Computed values

PBEsol run on Co7Pd (No. 187), +1% (10-10) biaxial strain, out-of-plane dimension fixed finished: density of electronic states g(E) within roughly 0.2 eV on either side of the Fermi level = 0.864 states/eV per atom, near-EF spin polarization = -63.14 %, largest atomic spin magnetic moment = 1.725 Bohr magnetons, mean in-plane stress σ∥ (positive = tensile) = 5.255 GPa
r2SCAN+D3(BJ) run on TiPt2Se3Te3 (No. 156) finished: density of electronic states g(E) within roughly 0.2 eV on either side of the Fermi level = 0.261 states/eV per atom, G_VRH = 28.14 GPa, E_VRH = 69.61 GPa, elastic stiffness constant C11 = 139.1 GPa, elastic stiffness constant C12 = 42.06 GPa, elastic stiffness constant C13 = 25.74 GPa
PBEsol run on Ba4O3 (No. 166), at a pressure of 4 GPa finished: density of electronic states g(E) within roughly 0.2 eV on either side of the Fermi level = 0.340 states/eV per atom
WC run on BaCaSnBiO6 (F-43m), on the lattice of BaSrSnBiO6 finished: density of electronic states g(E) within roughly 0.2 eV on either side of the Fermi level = 0.109 states/eV per atom